Computed values

1. SrSc2SiO6 in P21/c, no. 14: r2SCAN calculated minimum direct band gap 5.27 eV